Simulation summary

Task: estimate the r²SCAN+rVV10 result for amorphous Se-Ge (23 at.% Ge, balance Se) (remark: a learned potential made the glass).
Answer: density 4.179 g/cm³, Young's modulus 13.797 GPa, mean coordination 2.460, mean bond length 2.375 Å and formation energy -0.125 eV/atom